oxygen on Ag(111) at +0.6% strain by PET-MAD (a learned potential) => O adsorption energy at 1/4 ML -1.47 eV, O adsorption energy from 1/4 to 1/2 ML -0.245 eV, O adsorption energy from 1/2 to 1 ML 1.07 eV, upright O vibration at 1/4 ML 364 cm⁻¹
Σ5(310) GB in Rh with interstitial B at site 1 by PET-MAD (a learned potential) => segregation energy per defect -1.10 eV, boundary energy 0.583 J/m², excess volume 0.495 Å